an antiparallel bilayer of CdI2-type ZnCl2 on HfS2 in AbC BaC stacking, sites lettered from the bottom, anions in capitals, strained to a common lattice by HSE06-D3(BJ) on r²SCAN+rVV10 geometries (remark: not checked against measurements) -> out-of-plane potential difference (top minus bottom, in vacuum) 40.2 mV
bilayer of PtSSe (Se-Pt-S from the bottom) on PtSe2 in AbC BaC stacking, sites lettered from the bottom, anions in capitals, strained to a common lattice by optB86b-vdW (remark: not checked against measurements) -> out-of-plane potential difference (top minus bottom, in vacuum) -780.1 mV, rigid-layer shear (C) mode frequency 18.5 1/cm, LB mode frequency (rigid-layer approximation) 27.1 1/cm
bilayer of GaSe-type GaInS2 (S-Ga-In-S from the bottom) on GaSe in AbbA BccB stacking, sites lettered from the bottom, anions in capitals, strained to a common lattice by rev-vdW-DF2 (remark: not checked against measurements) -> out-of-plane potential difference (top minus bottom, in vacuum) -364.2 mV, rigid-layer shear (C) mode frequency 14.7 1/cm, LB mode frequency (rigid-layer approximation) 26.2 1/cm
SnSSe-on-GaSe bilayer, AbbA AcB stacked, with the SnSSe layer ordered Se-Sn-S upward, sites lettered from the bottom, anions in capitals, strained to a common lattice by HSE06-D3(BJ) on r²SCAN+rVV10 geometries (remark: not checked against measurements) -> out-of-plane potential difference (top minus bottom, in vacuum) -339.3 mV